Computed values

Compound  Symmetry  Method  Result
LaMg$_{2}$Sn$_{2}$  P4/mmm, No. 123  r2SCAN  unscreened intraband plasma energy 4.10 eV; lowest principal unscreened plasma frequency 3.66 eV; lowest bulk plasmon energy 12.43 eV; −ε$_{1}$/ε$_{2}$ at 633 nm 0.02; solar absorptance of an opaque sample 43 %; luminous transmittance of a 10 nm thick film 24 %
AlCa$_{2}$Cu$_{7}$  P$\bar{4}$m2, No. 115  r2SCAN  unscreened intraband plasma energy 5.64 eV; lowest principal unscreened plasma frequency 5.03 eV; lowest bulk plasmon energy 11.22 eV; −ε$_{1}$/ε$_{2}$ at 633 nm 1.8; solar absorptance of an opaque sample 23 %; luminous transmittance of a 10 nm thick film 40 %
Ga$_{3}$PtY$_{2}$  Fmmm, No. 69  r2SCAN  unscreened intraband plasma energy 4.06 eV; lowest principal unscreened plasma frequency 3.14 eV; lowest bulk plasmon energy 13.83 eV; −ε$_{1}$/ε$_{2}$ at 633 nm 0.05; solar absorptance of an opaque sample 43 %; luminous transmittance of a 10 nm thick film 31 %
YNiZnSi2  I-4m2  r2SCAN  unscreened intraband plasma energy 4.26 eV; lowest principal unscreened plasma frequency 3.82 eV; lowest bulk plasmon energy 16.62 eV; interband transition threshold 0.45 eV; −ε$_{1}$/ε$_{2}$ at 633 nm 0.03; solar absorptance of an opaque sample 47 %
Zr4IrAu  P4/mmm  r2SCAN  unscreened intraband plasma energy 3.64 eV; lowest principal unscreened plasma frequency 2.53 eV; lowest bulk plasmon energy 13.02 eV; solar absorptance of an opaque sample 39 %; luminous transmittance of a 10 nm thick film 18 %; spectral width of the hyperbolic regime 0.00 eV
Ni8AlB2  C2/m  r2SCAN  unscreened intraband plasma energy 3.43 eV; lowest principal unscreened plasma frequency 3.17 eV; lowest bulk plasmon energy 15.62 eV; −ε$_{1}$/ε$_{2}$ at 633 nm 0.44; solar absorptance of an opaque sample 36 %; luminous transmittance of a 10 nm thick film 27 %
Ni$_{6}$P$_{4}$Sc  P$\bar{6}$m2, No. 187  r2SCAN  unscreened intraband plasma energy 3.31 eV; lowest principal unscreened plasma frequency 3.00 eV; lowest bulk plasmon energy 20.33 eV; solar absorptance of an opaque sample 47 %; luminous transmittance of a 10 nm thick film 33 %; spectral width of the hyperbolic regime 0.00 eV
LaAgSn  P63/mmc  r2SCAN  unscreened intraband plasma energy 2.02 eV; lowest principal unscreened plasma frequency 1.35 eV; lowest bulk plasmon energy 11.88 eV; solar absorptance of an opaque sample 50 %; luminous transmittance of a 10 nm thick film 31 %; spectral width of the hyperbolic regime 0.00 eV
HfLa$_{3}$N$_{4}$  Cmmm, No. 65  r2SCAN  unscreened intraband plasma energy 3.98 eV; lowest principal unscreened plasma frequency 3.77 eV; lowest bulk plasmon energy 1.33 eV; transparency bandwidth above the plasmon resonance 0.01 eV; solar absorptance of an opaque sample 64 %; luminous transmittance of a 10 nm thick film 68 %
BCoNY  P4/nmm, No. 129  r2SCAN  unscreened intraband plasma energy 2.51 eV; lowest principal unscreened plasma frequency 2.34 eV; lowest bulk plasmon energy 13.91 eV; solar absorptance of an opaque sample 53 %; luminous transmittance of a 10 nm thick film 37 %; spectral width of the hyperbolic regime 0.00 eV
manganese diselenide (MnSe$_{2}$)  Cmce, No. 64  r2SCAN+rVV10  unscreened intraband plasma energy 2.02 eV; lowest principal unscreened plasma frequency 1.85 eV; lowest bulk plasmon energy 6.02 eV; solar absorptance of an opaque sample 55 %; luminous transmittance of a 10 nm thick film 33 %; spectral width of the hyperbolic regime 0.00 eV
Ge$_{2}$PtSr  Cmcm, No. 63  r2SCAN  unscreened intraband plasma energy 4.62 eV; lowest principal unscreened plasma frequency 2.69 eV; lowest bulk plasmon energy 13.17 eV; −ε$_{1}$/ε$_{2}$ at 633 nm 0.08; solar absorptance of an opaque sample 44 %; luminous transmittance of a 10 nm thick film 37 %
SrIr3Ga4  P4/mmm  r2SCAN  unscreened intraband plasma energy 4.46 eV; lowest principal unscreened plasma frequency 4.26 eV; lowest bulk plasmon energy 14.65 eV; −ε$_{1}$/ε$_{2}$ at 633 nm 0.17; solar absorptance of an opaque sample 39 %; luminous transmittance of a 10 nm thick film 24 %
Ni$_{3}$Th$_{7}$  P6$_{3}$mc, No. 186  r2SCAN  unscreened intraband plasma energy 2.20 eV; lowest bulk plasmon energy 13.10 eV; −ε$_{1}$/ε$_{2}$ at 633 nm 0.67; solar absorptance of an opaque sample 27 %; luminous transmittance of a 10 nm thick film 16 %; spectral width of the hyperbolic regime 0.00 eV
CrRh$_{4}$  I4/m, No. 87  r2SCAN  unscreened intraband plasma energy 6.61 eV; lowest principal unscreened plasma frequency 6.54 eV; lowest bulk plasmon energy 9.33 eV; −ε$_{1}$/ε$_{2}$ at 633 nm 0.63; solar absorptance of an opaque sample 24 %; luminous transmittance of a 10 nm thick film 10 %
Al$_{6}$HfSc  P4/mmm, No. 123  r2SCAN  unscreened intraband plasma energy 5.81 eV; lowest bulk plasmon energy 16.08 eV; solar absorptance of an opaque sample 39 %; luminous transmittance of a 10 nm thick film 17 %; spectral width of the hyperbolic regime 0.00 eV; average interband contribution to Im(ε) in the 800–2500 nm range 27